DFT results

At the r2SCAN+rVV10 level, the reaction [C4H7O2]* + Hf(NMe2)4 → NMe2* + [C4H7O2]Hf(NMe2)3* (Hf(NMe2)4 = tetrakis(dimethylamido)hafnium) at a full inhibitor layer of butanoic acid (bound by nPrCOOH + OH* → C4H7O2* + H2O; 5.0 per nm²), less one molecule per cell, on a-HfO$_2$ with a surface OH coverage of 6.7 per nm² (slab cell with a surface area of 1.19 nm²) (remark: not checked against measurements; one patch of a glass that a learned potential made) shows a reaction energy with the products still adsorbed, referenced to the separated reactants of 1.76 eV. According to transition-state theory on r2SCAN+rVV10, the reaction C8H20NSi* + H2O → SiMe2(nBu)(NMe2) + OH* at a full inhibitor layer of butyl(dimethylamino)dimethylsilane (bound by SiMe2(nBu)(NMe2) → SiC8H20N* + ½ H2; 2.0 per nm²) on clean W(110) (A = 1.48 nm², P = 10 Pa) (remark: this method missed its lab check on layers' densities and losses) has an Arrhenius activation energy for product desorption into the gas phase at 250 °C of 1.10 eV, a log10 of the attempt frequency for desorption of the volatile product in s⁻¹ at 250 °C of 18.8 and a common logarithm of k$_{des}$ in s⁻¹ for the volatile product at 250 °C of 8.2. According to transition-state theory on optB88-vdW//r2SCAN+rVV10, the reaction O-H* + MoCl5 → O-MoCl4* + HCl at a full inhibitor layer of benzoic acid (bound by PhCOOH + OH* → C7H5O2* + H2O; 3.4 per nm²), less one molecule per cell, on amorphous SiO2 with 4.1 OH per nm² (1.45 nm² cell, gas at 10 Pa) (remark: not checked against measurements; one patch of a glass that a learned potential made; the slab has a lower form; with estimated vibrations) has a log10 of the net rate per site in s⁻¹ at 250 °C, for this reaction in the absence of competing ones of -4.2, a log10 of the net rate per site in s⁻¹ at 400 °C, for this reaction in the absence of competing ones of -3.4 and a log10 of the net rate per site in s⁻¹ at 550 °C, for this reaction in the absence of competing ones of -3.0. At the transition-state theory on optB88-vdW//r2SCAN+rVV10 level, the reaction Ru(EtCp)2 → C14H17Ru* + H* (by C-H scission; Ru(EtCp)2 = bis(ethylcyclopentadienyl)ruthenium) at a full inhibitor layer of p-toluidine (bound by toluidine → C7H8N* + ½ H2; 1.9 per nm²), less one molecule per cell, on clean Ru(0001) (A = 1.57 nm², P = 10 Pa) (remark: not checked against measurements; a higher saddle may lie on the way; with estimated vibrations) shows an Arrhenius activation energy for reaction from the adsorbed state (250 °C) of 1.14 eV, a log10(k/s⁻¹) from the adsorbed state at 250 °C of 2.1, a log10 of the back-reaction rate constant in s⁻¹ at 250 °C of 5.3 and a log10 of the reactive sticking probability at 250 °C of 0.0. At the transition-state theory on r2SCAN+rVV10 level, H2 adsorbed on TiN(111), with a full layer of O in the places of the next N, and H on one O in three, carrying the product of O-H* + Ru(EtCp)(NC4H4) → O-Ru(EtCp)* + pyrrole (0.93 nm² cell) (remark: not checked against measurements; the precursor's own reaction is doubtful) shows an activation energy of non-dissociative desorption at 250 °C (Arrhenius) of 0.02 eV, a log10 A (s⁻¹), molecular desorption, 250 °C of 13.1, a log10[k$_{des}$,mol (s⁻¹)] at 150 °C of 12.9, a log10[k$_{des}$,mol (s⁻¹)] at 250 °C of 12.9, a log10[k$_{des}$,mol (s⁻¹)] at 350 °C of 13.0 and a log10[k$_{des}$,mol (s⁻¹)] at 450 °C of 12.9. According to transition-state theory on optB88-vdW//r2SCAN+rVV10, the reaction TiI4 → TiI3* + I* at a full inhibitor layer of aniline (bound by aniline → C6H6N* + ½ H2; 5.4 per nm²), less one molecule per cell, on clean Cu(111) (A = 1.48 nm², P = 10 Pa) (remark: not checked against measurements; with estimated vibrations) has an Arrhenius activation energy for reaction from the adsorbed state (400 °C) of 0.89 eV, a log10(k/s⁻¹) from the adsorbed state at 400 °C of 6.4, a log10 of the back-reaction rate constant in s⁻¹ at 400 °C of 7.1 and a log10 of the forward turnover frequency in s⁻¹ at 400 °C, neglecting the reverse reaction of -3.2.